[DFT-r2SCAN] Li8GeO6 [P63cm]: pressure derivative of the highest mode frequency = 6.0 cm-1/GPa, mode Grüneisen parameter of the highest-frequency phonon = 0.62, minimum mode Grüneisen parameter for frequencies at or above 50 cm-1 = 0.2, K = 81 GPa
[DFT-r2SCAN] Zr4Fe4Si7 [I4/mmm]: average on-site force constant of Zr = 198 N/m, average on-site force constant of Fe = 205 N/m, average on-site force constant of Si = 162 N/m
[DFT-r2SCAN] IrAgBaF6 [P312] (remark: has imaginary modes; without LO-TO splitting): highest-frequency Γ mode without LO–TO splitting = 539 cm⁻¹
[DFT-r2SCAN] ThNF [R-3m], temperature: 600 K: median mean free path Λ of thermal energy carriers = 17 nm, median speed of heat-carrying phonons = 2.5 km s⁻¹, κ-weighted median phonon relaxation time = 6.4 ps